Calculated properties

compound & functional & remark & result & observed \\
\hline
interface of In$_{0.25}$Ga$_{0.75}$As$_{0.1875}$Sb$_{0.8125}$ with Al$_x$Ga$_{1-x}$Sb (x = 0.25), pseudomorphic on GaSb(001) & HSE06+SOC & - & CBO (Al$_{0.25}$Ga$_{0.75}$Sb relative to In$_{0.25}$Ga$_{0.75}$As$_{0.1875}$Sb$_{0.8125}$) 0.479 eV; VBO (In$_{0.25}$Ga$_{0.75}$As$_{0.1875}$Sb$_{0.8125}$ relative to Al$_{0.25}$Ga$_{0.75}$Sb) 0.0656 eV; calculated E$_g$(In$_{0.25}$Ga$_{0.75}$As$_{0.1875}$Sb$_{0.8125}$) 0.335 eV; calculated E$_g$(Al$_{0.25}$Ga$_{0.75}$Sb) 0.880 eV & - \\
interface of Ge with Si$_{1-x}$Ge$_x$ (x = 0.6875), pseudomorphic on Si$_{0.25}$Ge$_{0.75}$(001) & HSE06+SOC & - & CBO (Si$_{0.3125}$Ge$_{0.6875}$ relative to Ge) -0.102 eV; VBO (Ge relative to Si$_{0.3125}$Ge$_{0.6875}$) 0.299 eV; calculated E$_g$(Ge) 0.704 eV; calculated E$_g$(Si$_{0.3125}$Ge$_{0.6875}$) 0.902 eV & - \\
interface of In$_{0.0625}$Al$_{0.5625}$Ga$_{0.375}$As with In$_x$Ga$_{1-x}$As (x = 0.3125), pseudomorphic on GaAs(001) & HSE06+SOC & - & CBO (In$_{0.3125}$Ga$_{0.6875}$As relative to In$_{0.0625}$Al$_{0.5625}$Ga$_{0.375}$As) -0.627 eV; VBO (In$_{0.0625}$Al$_{0.5625}$Ga$_{0.375}$As relative to In$_{0.3125}$Ga$_{0.6875}$As) -0.409 eV; calculated E$_g$(In$_{0.0625}$Al$_{0.5625}$Ga$_{0.375}$As) 1.92 eV; calculated E$_g$(In$_{0.3125}$Ga$_{0.6875}$As) 0.878 eV & - \\
interface of Ge$_{1-x}$Sn$_x$ (x = 0.125) with Si$_{1-x}$Ge$_x$ (x = 0.5), pseudomorphic on Ge(001) & HSE06+SOC & - & CBO (Si$_{0.5}$Ge$_{0.5}$ relative to Ge$_{0.875}$Sn$_{0.125}$) -0.257 eV; VBO (Ge$_{0.875}$Sn$_{0.125}$ relative to Si$_{0.5}$Ge$_{0.5}$) 0.541 eV; calculated E$_g$(Si$_{0.5}$Ge$_{0.5}$) 0.668 eV & - \\
Al0.1875Ga0.8125Sb/AlSb on AlSb(001) & HSE06+SOC & - & CBO (AlSb relative to Al$_{0.1875}$Ga$_{0.8125}$Sb) 0.436 eV; VBO (Al$_{0.1875}$Ga$_{0.8125}$Sb relative to AlSb) 0.416 eV; calculated E$_g$(Al$_{0.1875}$Ga$_{0.8125}$Sb) 0.691 eV; calculated E$_g$(AlSb) 1.54 eV & - \\
GaAs/Al0.5Ga0.5As0.5P0.5 on GaAs(001) & HSE06+SOC & - & CBO (Al$_{0.5}$Ga$_{0.5}$As$_{0.5}$P$_{0.5}$ relative to GaAs) 0.125 eV; VBO (GaAs relative to Al$_{0.5}$Ga$_{0.5}$As$_{0.5}$P$_{0.5}$) 0.444 eV; calculated E$_g$(GaAs) 1.30 eV; calculated E$_g$(Al$_{0.5}$Ga$_{0.5}$As$_{0.5}$P$_{0.5}$) 1.87 eV & - \\
interface of In$_{0.25}$Al$_{0.4375}$Ga$_{0.3125}$N with In$_{0.0625}$Al$_{0.125}$Ga$_{0.8125}$N, pseudomorphic on Al$_{0.1875}$Ga$_{0.8125}$N(0001) & HSE06+SOC & - & CBO (In$_{0.0625}$Al$_{0.125}$Ga$_{0.8125}$N relative to In$_{0.25}$Al$_{0.4375}$Ga$_{0.3125}$N) 0.207 eV & - \\
interface of GaN with Al$_x$Ga$_{1-x}$N (x = 0.375), pseudomorphic on ZnO(10$\bar{1}$0) & HSE06+SOC & - & CBO (Al$_{0.375}$Ga$_{0.625}$N relative to GaN) 0.353 eV; calculated E$_g$(GaN) 3.05 eV; calculated E$_g$(Al$_{0.375}$Ga$_{0.625}$N) 3.63 eV & - \\
In0.4375Al0.4375Ga0.125As0.375P0.625/In0.5625Al0.25Ga0.1875As0.9375P0.0625 on InP(110) & HSE06+SOC & - & CBO (In$_{0.5625}$Al$_{0.25}$Ga$_{0.1875}$As$_{0.9375}$P$_{0.0625}$ relative to In$_{0.4375}$Al$_{0.4375}$Ga$_{0.125}$As$_{0.375}$P$_{0.625}$) -0.289 eV; VBO (In$_{0.4375}$Al$_{0.4375}$Ga$_{0.125}$As$_{0.375}$P$_{0.625}$ relative to In$_{0.5625}$Al$_{0.25}$Ga$_{0.1875}$As$_{0.9375}$P$_{0.0625}$) -0.191 eV; calculated E$_g$(In$_{0.4375}$Al$_{0.4375}$Ga$_{0.125}$As$_{0.375}$P$_{0.625}$) 1.51 eV; calculated E$_g$(In$_{0.5625}$Al$_{0.25}$Ga$_{0.1875}$As$_{0.9375}$P$_{0.0625}$) 1.03 eV & - \\
interface of In$_{0.1875}$Al$_{0.0625}$Ga$_{0.75}$Sb with In$_x$Al$_{1-x}$Sb (x = 0.5), pseudomorphic on In$_{0.375}$Al$_{0.625}$Sb(110) & HSE06+SOC & - & CBO (In$_{0.5}$Al$_{0.5}$Sb relative to In$_{0.1875}$Al$_{0.0625}$Ga$_{0.75}$Sb) 0.654 eV; VBO (In$_{0.1875}$Al$_{0.0625}$Ga$_{0.75}$Sb relative to In$_{0.5}$Al$_{0.5}$Sb) 0.212 eV; calculated E$_g$(In$_{0.1875}$Al$_{0.0625}$Ga$_{0.75}$Sb) 0.170 eV; calculated E$_g$(In$_{0.5}$Al$_{0.5}$Sb) 1.04 eV & - \\
interface of Al$_x$Ga$_{1-x}$As (x = 0.125) with In$_x$Ga$_{1-x}$P (x = 0.4375), pseudomorphic on GaAs(001) & HSE06+SOC & - & CBO (In$_{0.4375}$Ga$_{0.5625}$P relative to Al$_{0.125}$Ga$_{0.875}$As) 0.119 eV; VBO (Al$_{0.125}$Ga$_{0.875}$As relative to In$_{0.4375}$Ga$_{0.5625}$P) 0.396 eV; calculated E$_g$(Al$_{0.125}$Ga$_{0.875}$As) 1.44 eV; calculated E$_g$(In$_{0.4375}$Ga$_{0.5625}$P) 1.95 eV & - \\
PbZr0.5Sn0.5O3/Ba0.5Pb0.5SnO3 on Ba0.5Pb0.5SnO3(001) & a dielectric-dependent hybrid+SOC & this method failed a lab check: barrier for electrons & CBO (Ba$_{0.5}$Pb$_{0.5}$SnO$_3$ relative to PbZr$_{0.5}$Sn$_{0.5}$O$_3$) -1.23 eV & - \\
interface of AlAs with GaAs, pseudomorphic on GaAs$_{0.4375}$P$_{0.5625}$(001) & HSE06+SOC & - & CBO (GaAs relative to AlAs) 0.252 eV; VBO (AlAs relative to GaAs) -0.614 eV; calculated E$_g$(AlAs) 1.78 eV; calculated E$_g$(GaAs) 1.42 eV & the interface of GaAs with AlAs: conduction band offset = 0.29 eV (AlAs's edge is the higher, 300 K), valence band offset = 0.55 eV (GaAs's edge is the higher) \\
interface of In$_{0.4375}$Al$_{0.4375}$Ga$_{0.125}$P with GaAs$_{1-x}$P$_x$ (x = 0.625), pseudomorphic on GaAs(001) & HSE06+SOC & - & CBO (GaAs$_{0.375}$P$_{0.625}$ relative to In$_{0.4375}$Al$_{0.4375}$Ga$_{0.125}$P) 0.0727 eV; VBO (In$_{0.4375}$Al$_{0.4375}$Ga$_{0.125}$P relative to GaAs$_{0.375}$P$_{0.625}$) -0.555 eV; calculated E$_g$(In$_{0.4375}$Al$_{0.4375}$Ga$_{0.125}$P) 2.16 eV; calculated E$_g$(GaAs$_{0.375}$P$_{0.625}$) 1.68 eV & - \\
interface of ZnSe with Ge, pseudomorphic on Cd$_{0.3125}$Mg$_{0.6875}$S(110) & HSE06+SOC & this method failed a lab check: barrier for electrons & CBO (Ge relative to ZnSe) -0.130 eV & the interface of Ge with ZnSe: conduction band offset = 0.51 eV (ZnSe's edge is the higher, average of several measurements, amorphous and crystalline Ge, photoemission) \\
interface of PbSnO$_3$ with SrSnO$_3$, pseudomorphic on SrSnO$_3$(001) & a dielectric-dependent hybrid+SOC & this method failed a lab check: barrier for electrons & CBO (SrSnO$_3$ relative to PbSnO$_3$) 0.0396 eV & - \\
interface of Zn$_{0.25}$Mg$_{0.75}$S$_{0.4375}$Te$_{0.5625}$ with Zn$_{0.4375}$Cd$_{0.5625}$Se$_{0.1875}$Te$_{0.8125}$, pseudomorphic on ZnTe(001) & HSE06+SOC & - & CBO (Zn$_{0.4375}$Cd$_{0.5625}$Se$_{0.1875}$Te$_{0.8125}$ relative to Zn$_{0.25}$Mg$_{0.75}$S$_{0.4375}$Te$_{0.5625}$) -0.424 eV; VBO (Zn$_{0.25}$Mg$_{0.75}$S$_{0.4375}$Te$_{0.5625}$ relative to Zn$_{0.4375}$Cd$_{0.5625}$Se$_{0.1875}$Te$_{0.8125}$) -0.746 eV; calculated E$_g$(Zn$_{0.25}$Mg$_{0.75}$S$_{0.4375}$Te$_{0.5625}$) 2.54 eV; calculated E$_g$(Zn$_{0.4375}$Cd$_{0.5625}$Se$_{0.1875}$Te$_{0.8125}$) 1.37 eV & - \\
interface of In$_x$Ga$_{1-x}$As (x = 0.9375) with In$_x$Ga$_{1-x}$Sb (x = 0.125), pseudomorphic on GaSb(110) & HSE06+SOC & - & CBO (In$_{0.125}$Ga$_{0.875}$Sb relative to In$_{0.9375}$Ga$_{0.0625}$As) 0.891 eV; VBO (In$_{0.9375}$Ga$_{0.0625}$As relative to In$_{0.125}$Ga$_{0.875}$Sb) -0.635 eV; calculated E$_g$(In$_{0.9375}$Ga$_{0.0625}$As) 0.214 eV; calculated E$_g$(In$_{0.125}$Ga$_{0.875}$Sb) 0.470 eV & - \\
GaAs0.375P0.625/GaAs0.75P0.25 on GaP(001) & HSE06+SOC & - & CBO (GaAs$_{0.75}$P$_{0.25}$ relative to GaAs$_{0.375}$P$_{0.625}$) 0.00245 eV; VBO (GaAs$_{0.375}$P$_{0.625}$ relative to GaAs$_{0.75}$P$_{0.25}$) -0.258 eV; calculated E$_g$(GaAs$_{0.375}$P$_{0.625}$) 1.89 eV; calculated E$_g$(GaAs$_{0.75}$P$_{0.25}$) 1.63 eV & - \\
interface of In$_{0.75}$Ga$_{0.25}$As$_{0.4375}$P$_{0.5625}$ with In$_{0.75}$Al$_{0.25}$As$_{0.5}$P$_{0.5}$, pseudomorphic on In$_{0.75}$Al$_{0.25}$As(001) & HSE06+SOC & - & CBO (In$_{0.75}$Al$_{0.25}$As$_{0.5}$P$_{0.5}$ relative to In$_{0.75}$Ga$_{0.25}$As$_{0.4375}$P$_{0.5625}$) 0.264 eV; VBO (In$_{0.75}$Ga$_{0.25}$As$_{0.4375}$P$_{0.5625}$ relative to In$_{0.75}$Al$_{0.25}$As$_{0.5}$P$_{0.5}$) 0.127 eV; calculated E$_g$(In$_{0.75}$Ga$_{0.25}$As$_{0.4375}$P$_{0.5625}$) 0.819 eV; calculated E$_g$(In$_{0.75}$Al$_{0.25}$As$_{0.5}$P$_{0.5}$) 1.21 eV & - \\
PbSnO3/SrHf0.75Sn0.25O3 on Ba0.5Pb0.5SnO3(001) & a dielectric-dependent hybrid+SOC & this method failed a lab check: barrier for electrons & CBO (SrHf$_{0.75}$Sn$_{0.25}$O$_3$ relative to PbSnO$_3$) 2.49 eV & - \\
interface of Hg$_{0.4375}$Mg$_{0.5625}$S$_{0.375}$Se$_{0.625}$ with Hg$_{0.375}$Cd$_{0.625}$S$_{0.875}$Te$_{0.125}$, pseudomorphic on MgSe$_{0.875}$Te$_{0.125}$(001) & HSE06+SOC & - & CBO (Hg$_{0.375}$Cd$_{0.625}$S$_{0.875}$Te$_{0.125}$ relative to Hg$_{0.4375}$Mg$_{0.5625}$S$_{0.375}$Se$_{0.625}$) -0.426 eV; VBO (Hg$_{0.4375}$Mg$_{0.5625}$S$_{0.375}$Se$_{0.625}$ relative to Hg$_{0.375}$Cd$_{0.625}$S$_{0.875}$Te$_{0.125}$) -0.368 eV; calculated E$_g$(Hg$_{0.4375}$Mg$_{0.5625}$S$_{0.375}$Se$_{0.625}$) 1.71 eV; calculated E$_g$(Hg$_{0.375}$Cd$_{0.625}$S$_{0.875}$Te$_{0.125}$) 0.914 eV & - \\
interface of InAs$_{1-x}$Sb$_x$ (x = 0.6875) with In$_x$Al$_{1-x}$Sb (x = 0.75), pseudomorphic on In$_{0.75}$Al$_{0.25}$Sb(001) & HSE06+SOC & a layer has next to no gap & CBO (In$_{0.75}$Al$_{0.25}$Sb relative to InAs$_{0.3125}$Sb$_{0.6875}$) 0.624 eV; VBO (InAs$_{0.3125}$Sb$_{0.6875}$ relative to In$_{0.75}$Al$_{0.25}$Sb) 0.0224 eV; calculated E$_g$(InAs$_{0.3125}$Sb$_{0.6875}$) -0.117 eV; calculated E$_g$(In$_{0.75}$Al$_{0.25}$Sb) 0.529 eV & - \\
interface of MgSe with Hg$_{0.125}$Cd$_{0.875}$S$_{0.6875}$Se$_{0.3125}$, pseudomorphic on InP(001) & HSE06+SOC & - & CBO (Hg$_{0.125}$Cd$_{0.875}$S$_{0.6875}$Se$_{0.3125}$ relative to MgSe) -1.43 eV; VBO (MgSe relative to Hg$_{0.125}$Cd$_{0.875}$S$_{0.6875}$Se$_{0.3125}$) -0.560 eV; calculated E$_g$(MgSe) 3.52 eV; calculated E$_g$(Hg$_{0.125}$Cd$_{0.875}$S$_{0.6875}$Se$_{0.3125}$) 1.54 eV & - \\